{"compound": "rubidium cobalt silver hydride Rb3CoAg2H9", "space_group": "R-3m, No. 166", "method": "r²SCAN", "net spin moment [μB per atom]": 0.06}